Calculated properties

BEEF-vdW on rescaled rev-vdW-DF2 geometries gives Ga substituting for one Mo atom 2.3 Å beneath the stepped Mo(321) surface (remark: the same calculation in rev-vdW-DF2 missed its lab check on pure metals) a ΔE for host + GaH3(g) → host with Ga in place of one Mo + 3/2 H2(g) + Mo(s) of -1.28 eV and an energy change on moving the impurity to this site from an equivalent site 4.0 Å below the surface of 0.10 eV. BEEF-vdW on rescaled rev-vdW-DF2 geometries gives a single chlorine atom substituted into the rhodium lattice 1.2 Å beneath the (110) face (Cl shifts off the site during geometry optimization) (remark: the same calculation in rev-vdW-DF2 missed its lab check on pure metals) a substitutional formation energy E_f (μ_Cl from gaseous HCl minus 1/2 H2, μ_Rh from bulk solid Rh) of 0.00 eV and an energy change on moving the impurity to this site from an equivalent site 5.2 Å below the surface of -3.39 eV. RPBE on rescaled rev-vdW-DF2 geometries gives C in place of one Al atom 4.0 Å below the Al-terminated Al3Ti(110) surface (C relaxes off the site) (remark: the same calculation in rev-vdW-DF2 missed its lab check on pure metals) a ΔE for host + CH4(g) → host with C in place of one Al + 2 H2(g) + Al(s) of 3.51 eV. rev-vdW-DF2 predicts that the θ-CuAl2(001) slab with one O atom substituted at the Cu site 1.0 Å below its Al-terminated surface (O shifts off the site during geometry optimization) (remark: this method missed its lab check on pure metals) has an O_Cu defect formation energy with chemical potentials from gas-phase H2O minus H2 for O and the elemental solid for Cu of -1.12 eV.